DFT results

At the PBEsol level, Fe$_{2}$PdNi$_{6}$(001) surface (C2/m, #12) (21.4 Å thin film) shows a mean NN distance of 2.429 Å, a slab thickness d between the centres of the outermost atoms of 20.41 Å and a shortest interatomic distance of 2.351 Å.
According to HSE06, calcium metagermanate (C2/c, #15) has a theoretical widest band gap in the vicinity of the Fermi level of 4.954 eV and a theoretical gap between the highest occupied and lowest unoccupied levels of 4.954 eV.
At the r2SCAN level, Nb3C2 (R-3c) shows an a-axis length of 5.476 Å, a cell parameter along the c axis of 15.04 Å, a calculated density of 7.726 g/cm3, a mean NN distance of 2.172 Å and a shortest interatomic distance of 2.172 Å.
At the r2SCAN level, a neutral La vacancy in LaPd2O4 (I41/a) (28-atom cell) shows a mean density of states in a window of roughly ±0.4 eV centred on E$_{F}$ of 0.711 states/eV per atom.